1. orthorhombic Pt3Ge2 in Cmcm, (100) face, 3.5 Å film: optB88-vdW electron affinity 5.0 eV
2. sinoite (disilicon dinitride oxide), (110) face, 4.7 Å film: PBE+D3(BJ) electron affinity 3.4 eV
3. tetragonal ordered YSc0.5In0.5N2 in I-4m2, (100) face, 12.0 Å film: DFT-PBE electron affinity 2.5 eV
4. Bi2Se2Te, sheet: DFT-PBEsol electron affinity 5.0 eV
5. orthorhombic ordered Sn0.5Si0.5O2 in Cmmm, (010) face, 12.9 Å film: MS2 electron affinity 5.7 eV
6. wurtzite AlN in P63mc, (10-10) surface, 10.8 Å film: HSE06@PBE electron affinity 2.6 eV [measured: AlN (P63mc): electron affinity = 1.9 eV]
7. rhombohedral molybdenum disulphide, two-dimensional crystal, 2 layers: HSE06@PBE (remark: doubtful) electron affinity 3.8 eV [measured: MoS2 (P63/mmc): electron affinity = 4 eV]
8. gallium arsenide (GaAs), (110) face, 18.3 Å film: DFT (LDA) electron affinity 4.4 eV [measured: electron affinity = 4.07 eV (single crystal, (110) face, photoelectric threshold minus gap)]